Simulation summary

formation of the Cl⁺ fragment ion from gaseous IrCl(CO)⁺ by neutral loss of Ir(CO) by ωB97M-V//ωB97X-D3(BJ) (remark: not checked against measurements) => dissociation energy at 0 K 7.27 eV
gas-phase dissociation GeCl3(dmp)⁻ → GeCl2(dmp)⁻ (rearranged) + Cl, dmp: 3-dimethylaminopropyl by ωB97M-V//ωB97X-D3(BJ) (remark: not checked against measurements) => dissociation energy at 0 K 2.45 eV
unimolecular decomposition IrS⁻ → Ir⁻ + S in vacuum by ωB97M-V//ωB97X-D3(BJ) (remark: not checked against measurements) => dissociation energy at 0 K 4.55 eV
the gas-phase dissociation CF3OCH3⁻ (in loosely held pieces) → CF3OCH2⁻ (rearranged) + H, parent molecule: methyl trifluoromethyl ether by ωB97M-V//ωB97X-D3(BJ) (remark: not checked against measurements) => dissociation energy at 0 K 2.53 eV